PBEsol predicts that CoPdPtNi2 [Pm] (1 + 1 superlattice) has a formation energy of 0.03 eV atom⁻¹.

MACE-MPA-0+D3(BJ) (machine-learned potential) gives Zr2SO [P-6m2, No. 187] an elastic stiffness coefficient c44 of 4.65 GPa and a polycrystalline Poisson's ratio ν (Hill average) of 0.405.

PBE predicts that NiCuAl2 intermetallic [P4/mmm, No. 123] has a formation energy of -0.45 eV atom⁻¹.

MACE-MPA-0 (machine-learned potential) gives ordered Sn0.5Ge0.25Si0.25O2 [Cmmm, No. 65] a formation energy of -1.97 eV atom⁻¹.

PBE gives ordered AlSb0.5As0.5 [P-4m2, No. 115] (2 + 2 superlattice) a ρ of 3.889 g/cm^3, an average nearest-neighbor distance ⟨dNN⟩ of 2.575 angstrom, an a of 4.236 angstrom, a lattice constant c of 11.93 angstrom, an average bond length from As to its 4 closest atoms of 2.524 angstrom and an average bond length from Sb to its 4 closest atoms of 2.660 angstrom.

r²SCAN+D3(BJ) gives a sheet of WSTe (two layers, parallel, S over Te) an a of 3.346 angstrom, an average nearest-neighbor distance ⟨dNN⟩ of 2.522 angstrom, a separation of the outermost nuclei along the surface normal of 10.60 angstrom and a center-to-center interlayer distance of 7.233 angstrom.

GLLB-SC predicts that ordered Al0.5In0.5P0.5As0.5 [R3m, No. 160] has a hole conductivity effective mass (directional harmonic mean) of 0.233 m₀.

PBEsol gives Pb2FeSe2Te [P3m1] a volume of 25.4 Å3/atom.

LAK gives WMo2 intermetallic [Fmmm, No. 69] (remark: doubtful: it includes the strain energy of another functional's geometry) a formation energy of 0.02 eV atom⁻¹.

PBEsol predicts that Mg2CdAs2 (magnesium cadmium arsenide) [P-4m2, No. 115] has a calculated bandgap energy of 0.00 eV.

HSE06 predicts that SrO2 [Cmcm] has a calculated bandgap energy of 4.44 eV.

PBE predicts that cubic barium stannate [Pm-3m, No. 221] (remark: doubtful) has a hole conductivity effective mass (directional harmonic mean) of 0.982 m₀.

PBEsol predicts that AgGaO2 (silver gallium oxide) [P3m1, No. 156] has a formation energy of -0.99 eV atom⁻¹.

PET-OMat-S (machine-learned potential) predicts that Fe2Co3Ni3 intermetallic [P-4m2, No. 115] has a formation energy of -0.04 eV atom⁻¹.

r2SCAN predicts that YTaSi2 (yttrium tantalum silicide) [Pmc21, No. 26] has a volume of 17.8 Å3/atom.

PBEsol predicts that ordered In0.5Ga0.5Se0.5S0.5 [P21, No. 4] (2 + 2 superlattice) has a hole conductivity effective mass (directional harmonic mean) of 0.424 m₀.